* Rh₃Bi₂S₂ (rhodium bismuth sulfide) (space group I2₁3): r2SCAN net spin moment 0.00 μB per atom
* HfTi3N4 (space group Cmmm): PBEsol net spin moment 0.00 μB per atom
* Sc-Ni compound ScNi₅ (space group P6/mmm): r2SCAN net spin moment 0.32 μB per atom
* α-Al₄SiC₄: vdW-DF-cx net spin moment 0.00 μB per atom